FeIn4Si5 in P3m1 was studied in r2SCAN, where its theoretical density equals 5.22 g/cm^3, its cohesive energy per atom equals 3.79 eV/atom and its total density of states (TDOS) at E<sub>F</sub> equals 0.30 per eV per atom.

lanthanum copper antimonide (LaCu<sub>3</sub>Sb<sub>2</sub>) in P2<sub>1</sub>/m was studied in r²SCAN+rVV10, where its theoretical density equals 7.83 g/cm^3, its ΔE vs. competing phases equals 16 meV atom⁻¹, its cohesive energy per atom equals 4.25 eV/atom and its total density of states (TDOS) at E<sub>F</sub> equals 0.28 per eV per atom.

calcium aluminum phosphide (CaAl<sub>5</sub>P<sub>3</sub>) in P2<sub>1</sub>/c was studied in r2SCAN, where its theoretical density equals 2.43 g/cm^3, its ΔE vs. competing phases equals 75 meV atom⁻¹, its cohesive energy per atom equals 3.95 eV/atom and its total density of states (TDOS) at E<sub>F</sub> equals 0.15 per eV per atom.

Within r2SCAN, calcium ruthenium indium germanide (CaRuInGe<sub>2</sub>) in C2/m is found to have a theoretical density of 6.37 g/cm^3, a ΔE vs. competing phases of 93 meV atom⁻¹, a cohesive energy per atom of 4.11 eV/atom and a total density of states (TDOS) at E<sub>F</sub> of 0.35 per eV per atom.

KTiCd5 in P3m1 was studied in r2SCAN, where its theoretical density equals 6.33 g/cm^3, its ΔE vs. competing phases equals 66 meV atom⁻¹, its cohesive energy per atom equals 1.60 eV/atom and its total density of states (TDOS) at E<sub>F</sub> equals 0.46 per eV per atom.

FeGeTe<sub>3</sub> in Pca2<sub>1</sub> was studied in r²SCAN+rVV10, where its theoretical density equals 6.87 g/cm^3, its ΔE vs. competing phases equals 121 meV atom⁻¹ and its cohesive energy per atom equals 3.27 eV/atom.

Mn<sub>2</sub>Pt intermetallic in Immm was studied in r2SCAN, where its theoretical density equals 11.50 g/cm^3, its ΔE vs. competing phases equals -3 meV atom⁻¹, its cohesive energy per atom equals 4.62 eV/atom and its total density of states (TDOS) at E<sub>F</sub> equals 0.40 per eV per atom.

cobalt arsenide (CoAs) in Pnma was studied in r2SCAN, where its theoretical density equals 8.42 g/cm^3, its ΔE vs. competing phases equals 17 meV atom⁻¹, its cohesive energy per atom equals 3.99 eV/atom and its total density of states (TDOS) at E<sub>F</sub> equals 0.35 per eV per atom. Measurements on it find a density of 8.22 g/cm³ (orthorhombic, 298 K).